| compound | symmetry | case | theory | remark | result |
|---|---|---|---|---|---|
| (100)-oriented Ag4Al7 surface | C2/m | 9.1-Å-thick slab | DFT (PBEsol) | - | electronic DOS in a window of about ±0.2 eV centered on the Fermi energy 0.326 states/eV per atom |
| Nb2CoAl3 | - | (10-10)-oriented film, slab thickness of about 13 Å, surface indexed in the ordered cell | HISS | - | electronic DOS in a window of about ±0.2 eV centered on the Fermi energy 0.361 states/eV per atom |
| (11-20)-oriented SrZn2 surface | P6_3/mmc | 8.7-Å-thick slab | DFT (PBEsol) | - | electronic DOS in a window of about ±0.2 eV centered on the Fermi energy 0.628 states/eV per atom |
| Fe3Pt4Ni2 | C2/m | - | HSE06 hybrid DFT | - | electronic DOS in a window of about ±0.2 eV centered on the Fermi energy 0.290 states/eV per atom; spin polarization ratio near the Fermi energy -23.39 %; maximum local spin moment 3.661 μB |
| (100)-oriented Rh3Ni surface | I4/mmm | 5.6-Å-thick slab | DFT (PBEsol) | - | electronic DOS in a window of about ±0.2 eV centered on the Fermi energy 1.742 states/eV per atom; spin polarization ratio near the Fermi energy 1.56 %; maximum local spin moment 0.448 μB |
| (110)-oriented MnGaB surface | Cmmm | 8.3-Å-thick slab | HSE06 hybrid DFT | - | electronic DOS in a window of about ±0.2 eV centered on the Fermi energy 0.273 states/eV per atom; spin polarization ratio near the Fermi energy -26.85 %; maximum local spin moment 3.305 μB |
| (100)-oriented ZrTiAs surface | I4/mmm | 5.6-Å-thick slab | r2SCAN meta-GGA | - | electronic DOS in a window of about ±0.2 eV centered on the Fermi energy 1.323 states/eV per atom |
| (11-20)-oriented Mg2PtSn surface | P6_3/mmc | 11.5-Å-thick slab | HSE06 hybrid DFT | doubtful | electronic DOS in a window of about ±0.2 eV centered on the Fermi energy 0.198 states/eV per atom |